DFT results

* In0.9375Al0.0625As0.875P0.125/InAs1−xPx (x = 0.25) heterojunction on InAs0.75P0.25(001): HSE06+SOC conduction band offset (InAs0.75P0.25 relative to In0.9375Al0.0625As0.875P0.125) -0.031 eV, valence band offset (In0.9375Al0.0625As0.875P0.125 relative to InAs0.75P0.25) 0.021 eV, calculated bandgap of In0.9375Al0.0625As0.875P0.125 0.554 eV, calculated bandgap of InAs0.75P0.25 0.544 eV
* GaAs/GaAs0.375P0.625 on GaAs0.375P0.625(001): HSE06+SOC conduction band offset (GaAs0.375P0.625 relative to GaAs) 0.203 eV, valence band offset (GaAs relative to GaAs0.375P0.625) 0.407 eV, calculated bandgap of GaAs 1.428 eV, calculated bandgap of GaAs0.375P0.625 2.037 eV